DFT results

[r2SCAN] Ag12Ga3Sn [P4/mmm]: formation enthalpy = 0.03 eV per atom